- SrCu3 in P63/mmc, (11-20) surface, 10.4 Å film: HISS vacuum work function 3.11 eV
- monoclinic Pd2AuAg2In2 intermetallic in C2/m, (100) face, 4.6 Å slab: PBEsol (remark: doubtful) electronic density of states near the Fermi level (within about 0.2 eV) 0.413 states/eV per atom
- tetragonal Mg5Cu4Zn intermetallic in P4/mmm: PBEsol (remark: without LO-TO splitting) highest-frequency Γ mode without LO–TO splitting 282 cm-1
- Ti5Mo3N4 in Pmm2, neutral Ti vacancy (site 2 of 5), 24-atom cell, from the pure elements: MACE-MPA-0 (machine-learned potential) E_f 3.53 eV
- cubic copper silicide (Cu7Si) in Fm-3m, Ge_Si defect, 1-in-4 replacement: r2SCAN electronic density of states near the Fermi level (within about 0.4 eV) 0.264 states/eV per atom
- half-Heusler ZrNiBi: r2SCAN electronic density of states near the Fermi level (within about 0.2 eV) 0.612 states/eV per atom, average Fermi velocity 4.684 10⁵ m/s
- hexagonal CaLa2Ag6 intermetallic in P6/mmm: MS-B86bl (remark: doubtful: it includes the strain energy of another functional's geometry) formation energy -0.29 eV atom⁻¹
- orthorhombic Y2O2Cl5 in Cmmm: rMS-RPBEl formation energy -1.45 eV atom⁻¹
- monoclinic K2SbBr5 in C2: rMGGAC calculated E_g 2.02 eV
- hexagonal TeAsCl in P6_3mc: mBEEF hole effective mass (harmonic mean over directions) 0.736 mₑ
- Mg3Ir2RhIn3 in P-62m, (10-10) surface, 6.6 Å film: PBEsol surface energy γ 1.45 J/m2
- orthorhombic NbMoSe3Te in Pmn2_1, two-dimensional crystal, number of layers: 3: rVV10 electronic density of states near the Fermi level (within about 0.2 eV) 0.856 states/eV per atom